Simulation summary

Q: What does PET-MAD-S 1.6 (machine-learned potential) give for TiW2Al6 (C222) (remark: without LO-TO splitting)?
A: The highest zone-center phonon is 387 cm-1.